DFT results

amorphous multicomponent oxide with In, Ga and Zn cations in a mole ratio of 2:1:2, In atom (with a share of the trapped electrons; neighbours O at 2.08, 2.35, 2.35 and 2.48 Å; nearest metal In at 2.87 Å; 2.06 Å from the defect) at an O vacancy holding one H (charge -1; as H on metal; the missing O was bonded to 3 In; nearest metals In at 2.1 Å, In at 2.1 Å, In at 2.2 Å, Ga at 3.3 Å and In at 3.3 Å) / r2SCAN (remark: a learned potential made the glass; metals trap two of the electrons, and in HSE06 such forms are almost never as stable as charge +1) / sphere-projected s population difference for the same atom (defective minus defect-free) 0.21
Rh(C2H4)–acac bond cleavage in Rh(C2H4)(acac)*, leaving Rh(C2H4)* and acac*, on Rh(111), acac: acetylacetonate / rev-vdW-DF2 (remark: this method missed its lab check) / activation energy (Ea) relative to the adsorbed reactant state 0.27 eV